Calculated properties

* hexagonal In1 N3 Sc4 [No. 194], Sc_In^{×}, 48-site supercell, all Δμ = 0 relative to the elemental phases: PBEsol formation energy 1.6 eV
* hexagonal Al1 Ru1 U1 [No. 189], Al_i^{×}, 27-site supercell, all Δμ = 0 relative to the elemental phases: r2SCAN (remark: doubtful: it includes the strain energy of another functional's geometry) formation energy 1.7 eV
* tetragonal Fe1 Pt1 Rh2 [No. 123], Fe_Pt^{×}, 32-site supercell, all Δμ = 0 relative to the elemental phases: BEEF-vdW (remark: doubtful: it includes the strain energy of another functional's geometry) formation energy 0.4 eV
* tetragonal Ir1 Ta8 [No. 139], Ir_Ta^{×} (14-fold site), supercell of 27 atoms, under tantalum-rich conditions: r2SCAN formation energy 1.1 eV
* beta-Na2ThF6, H_i^{×}, 27-site supercell, all Δμ = 0 relative to the elemental phases: r2SCAN+D3(BJ) formation energy 3.7 eV
* tetragonal In1 Ni5 Te1 [No. 123], H_i^{×}, 28-site supercell, all Δμ = 0 relative to the elemental phases: r2SCAN+SOC (remark: doubtful: it includes the strain energy of another functional's geometry) formation energy 0.1 eV
* tetragonal Ag2 Au3 [No. 83], Ag_i^{×}, supercell of 30 atoms, under gold-rich conditions: r2SCAN formation energy 3.6 eV
* rhombohedral Bi1 O3 Sr1 [No. 146], V_Sr^{×} (site 2 of 2), 30-site supercell, all Δμ = 0 relative to the elemental phases: MACE-MPA-0 (machine-learned potential) formation energy 6.6 eV
* Li3CuCl4 [R3m], neutral Cu vacancy, 32-atom cell, from the pure elements: r2SCAN formation energy 0.0 eV
* ZrTiCu2Si4 [P4mm], neutral Si-on-Cu antisite, 32-atom cell, from the pure elements: PET-OMAD-S (machine-learned potential) formation energy 0.1 eV
* monoclinic Ag1 K1 Mg1 S2 [No. 13], O_i^{×}, 40-site supercell, all Δμ = 0 relative to the elemental phases: HSE06 formation energy -0.9 eV
* monoclinic Nb1 Ru6 Ta5 [No. 12], V_Ta^{×} (site 1 of 3), 24-site supercell, all Δμ = 0 relative to the elemental phases: r2SCAN formation energy 3.3 eV
* tetragonal Mo4 V5 [No. 139], N_i^{×}, supercell of 27 atoms, under molybdenum-rich conditions: LDA (remark: doubtful: it includes the strain energy of another functional's geometry) formation energy -3.2 eV
* trigonal Ag3 Al3 Cu2 [No. 156], V_Cu^{×} (next to 3 Ag and 9 Cu), 32-site supercell, all Δμ = 0 relative to the elemental phases: r2SCAN formation energy 0.7 eV
* trigonal C3 Cr2 N3 Ti4 [No. 156], Cr_Ti^{×} (site 4 of 4), 48-site supercell, all Δμ = 0 relative to the elemental phases: PBEsol (remark: doubtful) formation energy 2.1 eV
* SrHgSn [Cmc21], neutral Sr vacancy, 24-atom cell, from the pure elements: r2SCAN formation energy 2.7 eV
* rhombohedral ordered BaMg1.5Zn0.5 [No. 166], H_i^{×}, 24-site supercell, all Δμ = 0 relative to the elemental phases: r2SCAN formation energy -0.5 eV
* tetragonal Ba2 Ge4 Pd1 Pt3 [No. 115], V_Ge^{×} (site 3 of 3), 30-site supercell, all Δμ = 0 relative to the elemental phases: r2SCAN formation energy 1.1 eV
* Sr2MgRhO6 [I4/m], neutral O vacancy (6-fold site), 30-atom cell, from the pure elements: SevenNet-0 (machine-learned potential) (remark: not the ground state) formation energy 0.7 eV
* cubic Cr3 W1 [No. 225], O_i^{×}, supercell of 32 atoms, under tungsten-rich conditions: LAK (remark: doubtful: it includes the strain energy of another functional's geometry) formation energy -0.3 eV
* tetragonal Fe3 Ni3 Pd1 Pt1 [No. 99], Ni_Fe^{×} (next to 4 Fe, 4 Ni and 4 Pd), 32-site supercell, all Δμ = 0 relative to the elemental phases: r2SCAN+rVV10 formation energy 0.2 eV
* tetragonal Ag2 Co4 Nb1 Ti1 [No. 115], V_Ti^{×}, 32-site supercell, all Δμ = 0 relative to the elemental phases: MACE-MPA-0 (machine-learned potential) formation energy 2.3 eV
* tetragonal Bi1 La1 Pd6 [No. 123], V_Pd^{×} (next to 4 La and 8 Pd), 32-site supercell, all Δμ = 0 relative to the elemental phases: r2SCAN formation energy 1.3 eV
* cubic Au1 Cu1 Si1 [No. 216], V_Au^{×}, 24-site supercell, all Δμ = 0 relative to the elemental phases: r2SCAN+D3(BJ) (remark: doubtful: the cell's symmetry or starting geometry may have kept it from a lower structure) formation energy 1.5 eV
* hexagonal C1 N4 Nb3 Ti2 [No. 187], V_N^{×} (next to 3 Nb and 3 Ti), 40-site supercell, all Δμ = 0 relative to the elemental phases: r2SCAN formation energy 3.6 eV
* hexagonal Bi1 P1 Ti2 [No. 194], Bi_P^{×}, 32-site supercell, all Δμ = 0 relative to the elemental phases: LDA (remark: doubtful: it includes the strain energy of another functional's geometry) formation energy 2.8 eV
* monoclinic As6 Mo1 Ta1 W2 [No. 8], V_W^{×} (6-fold site), 30-site supercell, all Δμ = 0 relative to the elemental phases: r2SCAN formation energy 1.9 eV
* rhombohedral Na1 O6 Ru1 Sr3 [No. 167], Cu_i^{×}, 44-site supercell, all Δμ = 0 relative to the elemental phases: r2SCAN (remark: not the ground state) formation energy 2.6 eV
* InGaAl4As6 [Cm], neutral As vacancy (site 2 of 6), 36-atom cell, from the pure elements: SevenNet-l3i5 (machine-learned potential) formation energy 2.7 eV
* hexagonal Cu1 Zn15 [No. 187], O_i^{×}, supercell of 48 atoms, under zinc-rich conditions: HSE06 (remark: doubtful: it includes the strain energy of another functional's geometry) formation energy -0.9 eV
* Bi2InSe4I [C2/m], neutral Se-on-Bi antisite, 24-atom cell, from the pure elements: PET-MAD-S 1.6 (machine-learned potential) formation energy 2.0 eV
* Hf2TaNbC4 [I4/mmm], neutral N interstitial, 32-atom cell, from the pure elements: rVV10 (remark: doubtful: it includes the strain energy of another functional's geometry) formation energy 3.7 eV